DFT results

crystal & space group & case & theory & remark & result \\
\hline
SnSi₃C₄ & P4̄3m & -1.6% uniaxial strain along [111] & GFN1-xTB (tight binding) & - & cell volume per atom 11.6 Å³/atom \\
PtCuSn₂ & P3̄m1 & - & PET-OMAD-S (machine-learned potential) & - & cell volume per atom 19.2 Å³/atom \\
FeAlO₃ & R3̄ & - & PBE & doubtful & maximum local spin moment 3.678 μB \\
AlN & - & two-dimensional (2D) nanosheet, -0.8% biaxial strain in its plane & HSE06 & - & theoretical electronic band gap 4.07 eV \\
MoSe2 & - & sheet, +1% uniaxial strain along a shortest lattice vector, other dimensions held & HSE03 & - & theoretical smallest valence-to-conduction band gap at the same k-point 1.685 eV \\
IrSn2 & Fm-3m & at 1 GPa & optB88-vdW & - & N(E) within ~0.2 eV of EF 0.468 states/eV per atom; average Fermi velocity 7.165 10⁵ m/s \\
LiAu2As2 & I4/mmm & on the lattice of LiAu2P2 & PBE & - & N(E) within ~0.2 eV of EF 0.214 states/eV per atom \\
Hf₃ZrSe₈ & Immm & - & r2SCAN & - & theoretical electronic band gap 0.32 eV \\